Simulation summary

Ca3 Mg1 O4 [No. 65], sulfur-on-oxygen substitution (S_{O}) (next to 5 Ca and 1 Mg), 1 out of 16 by hybrid DFT (HSE06) -> lattice constant a 6.725 Å, lattice constant b 9.384 Å, lattice constant c 3.372 Å, mean distance from the doped site to its 6 nearest neighbours 2.530 Å, change in volume per atom 4.606 %
Sb1 V1 Zr1, slab model of the (100) surface, film thickness ~8 Å, plane indexed on the ordered lattice by DFT-PBEsol -> lattice constant a 3.986 Å, lattice constant b 14.33 Å, mean distance to the nearest neighbour 2.711 Å, height between the outermost atoms 6.656 Å
La6MoO12 [R-3] by hybrid DFT (HSE06) -> lattice constant a 10.26 Å, lattice constant c 9.916 Å
β-MoGe2 [No. 139], lutetium-on-molybdenum substitution (Lu_{Mo}), 1 out of 9 by DFT-PBEsol -> lattice constant a 3.324 Å, lattice constant c 8.287 Å, mean distance from the doped site to its 10 nearest neighbours 2.790 Å, change in volume per atom 2.862 %
Au1 Nd1 Sb2 [No. 129] by DFT-PBEsol -> lattice constant a 4.395 Å, lattice constant c 9.994 Å, density 10.06 g/cm³, mean distance to the nearest neighbour 2.997 Å, shortest distance between two atoms 2.847 Å
Mo [No. 229], substitutional cerium (Ce_{Mo}), 1 out of 32 by DFT (r2SCAN) -> lattice constant a 3.163 Å, mean distance from the doped site to its 8 nearest neighbours 2.756 Å, change in volume per atom 1.173 %
ZrFeH [Pmma] by DFT (r2SCAN) (remark: doubtful: the cells may be in different spin or electronic states, so their differences needn't come from the stated change) -> lattice constant a 4.639 Å, lattice constant b 3.243 Å, lattice constant c 4.679 Å, density 6.988 g/cm³
H1 Na3 Te1 [No. 194], arsenic-on-tellurium substitution (As_{Te}), 1 out of 6 by DFT (r2SCAN) -> lattice constant a 6.626 Å, lattice constant c 5.473 Å, mean distance from the doped site to its 12 nearest neighbours 3.308 Å, change in volume per atom -1.314 %